Simulation summary

According to r2SCAN+rVV10, the reaction P-O + H2O → P-OH + H-O of one molecule with one P-O bond in B- and P-doped silica glass with B:P:Si = 3:2:14 (simulated as Si28B6P4O75) (transition state of attack on P bonded to 4 O at one representative 1.57 Å bond, leaving O bonded to 1 P and 1 Si, 127° bond angle at that O) (remark: the glass is a bond-switching model; other bonds change too; the highest of 3 saddles; the H passes by way of another atom; a higher saddle may lie on the way) has a distance from the attacked P to the leaving O of 2.26 Å, a distance from the attacked P to the molecule's O of 1.60 Å, a distance from the molecule's O to the transferred H of 3.23 Å and a distance from the leaving O to the transferred H of 1.71 Å.
According to r2SCAN+rVV10, the reaction P-O + HF → P-F + H-O of one molecule with one P-O bond in amorphous phosphosilicate with a 1:8 phosphorus-to-silicon atom ratio (represented by Si32P4O74) (in the reaction product of one representative 1.56 Å bond between the attacked P, bound to 4 O, and the leaving O, bridging 1 P and 1 Si at 143°) (remark: the glass is a bond-switching model) has a distance from the attacked P to the leaving O of 2.96 Å, a distance from the attacked P to the molecule's F of 1.55 Å, a distance from the molecule's F to the transferred H of 3.80 Å and a distance from the leaving O to the transferred H of 0.98 Å.